DFT results

r²SCAN predicts that the (101) surface of Nb3Si2 in P4/mbm (9.3 Å film) has a mean distance to the closest neighbouring atom of 2.516 Å, a slab thickness between the outermost nuclei of 8.575 Å and a shortest interatomic distance of 2.368 Å. HSE06 gives the (311) surface of Au in Im-3m (3.4 Å film) a DOS within ~0.2 eV of E$_{F}$ of 0.316 states/eV per atom. LDA gives YCo2Si2 in I4/mmm a DOS within ~0.4 eV of E$_{F}$ of 0.644 states/eV per atom. RPA@r²SCAN predicts that Hf1 Li1 N3 Zr1 in C2/m, monoclinic has an energy of mixing ΔE$_{mix}$ (reference states: LiHf$_{2}$N$_{3}$ and LiZr$_{2}$N$_{3}$, both in space group P$\bar{3}$m1) of 8.099 meV atom⁻¹. r²SCAN+rVV10 gives Y2Ag2S2TeSe in P1 (remark: doubtful: it includes the strain energy of another functional's geometry) a heat of formation of -1.42 eV per atom. r²SCAN predicts that a neutral In self-interstitial in Bi2 In1 Sr1 in P4/mmm, tetragonal (supercell size: 32 atoms, reference: pure elements) has a ΔE$_{f}$ of 0.43 eV. r²SCAN gives Cd on the In site (site 5 of 8) in As3 In8 P1 Sb4 in Pmm2, orthorhombic (6.25% Cd-doped) a lattice parameter a of 4.463 Å, a unit-cell parameter b of 4.463 Å, a lattice parameter c of 25.14 Å, a doped-site bond distance d$_{avg}$, averaged over the 4 nearest neighbours of 2.664 Å and a ΔV/V (per-atom volumes) of -0.285 %. SOGGA gives Ag on the In site (site 1 of 2) in As1 In1 Pd3 in P1, triclinic (1 out of 6) (remark: doubtful: it includes the strain energy of another functional's geometry) an energy of substitution of 1.25 eV. r²SCAN gives Zr on the Ti site in Au1 Ti2 V1 in P4$_{2}$/mmc, tetragonal (1 out of 16) a DOS within ~0.4 eV of E$_{F}$ of 0.964 states/eV per atom. MACE-MPA-0 (machine-learned potential) predicts that a neutral O monovacancy (site 3 of 4) in Ge2 O7 Sc1 Y1 in C2, monoclinic (supercell size: 33 atoms, reference: pure elements) has a ΔE$_{f}$ of 3.86 eV. r²SCAN+D3(BJ)-ATM predicts that the (100) surface of MgZrRh in P4/nmm (13.0 Å film) has a vacuum work function of 3.89 eV. r²SCAN+rVV10 predicts that Bi substituting for Sb (next to 6 Te) in GeSb4STe6 in P-3m1 (1 in 12) has an energy of substitution of -0.29 eV.